Within r²SCAN, cadmium diffusion via vacancies in Al3Ni2 [P-3m1] (on Al's site, paired with a vacancy of Al, rich limits set by the pure elements or spontaneous vacancies, ignoring other compounds) (remark: this method missed its lab check; an upper bound; diffusion in real samples may be far faster) is found to have an activation energy of diffusion with equilibrium vacancies (Ni-rich) of 2.91 eV and an activation energy of diffusion with equilibrium vacancies (Al-rich) of 3.97 eV.